DFT results

At the r2SCAN+rVV10 level, an F atom (no bond to the surface; accepting 3 H bonds from N) of reacted ClF3 (split into ClF2 (with no bond to the surface) and F (on N)) on (0001) face of beta-Si3N4 bearing 6.0 NH2 and 6.0 NH species per square nanometre (adsorbate coverage of 0.67 per nm²) (remark: other products may be lower) shows a shortest hydrogen-bond length from H to its acceptor (accepted from N) of 1.43 Å and a height above the adsorbate-free surface's top heavy atom of 1.2 Å.
At the r2SCAN+rVV10 level, a Br atom (no bond to the surface; accepting 5 H bonds from O) of reacted HBr (split into Br (with no bond to the surface) and H (on O)) on amorphous HfO2 with 6.7 OH groups/nm² (adsorbate coverage of 0.84 per nm²) (remark: one small patch, and a learned potential made the glass; other products may be lower) shows a shortest hydrogen-bond length from H to its acceptor (accepted from O) of 2.29 Å and a height above the adsorbate-free surface's top heavy atom of 0.3 Å.
At the r2SCAN+rVV10 level, a Br atom (no bond to the surface; accepting 3 H bonds from O) of reacted HBr (split into Br (with no bond to the surface) and H (on O)) on hydroxylated α-Al2O3(0001), with 15.3 bridging OH per nm² (coverage 0.73 per nm²) (remark: other products may be lower) shows a shortest hydrogen-bond length from H to its acceptor (accepted from O) of 1.94 Å and a height above the adsorbate-free surface's top heavy atom of 2.7 Å.
According to r2SCAN+rVV10, a Br atom (no bond to the surface; accepting 2 H bonds from O) of reacted HBr (split into Br (with no bond to the surface) and H (on O)) on TiN(111) with a mixed O/OH termination (O:OH = 2:1) filling all sites of the next N layer (adsorbate coverage of 1.08 per nm²) (remark: an idealized termination; other products may be lower) has a shortest hydrogen-bond length from H to its acceptor (accepted from O) of 1.89 Å and a height above the adsorbate-free surface's top heavy atom of 2.6 Å.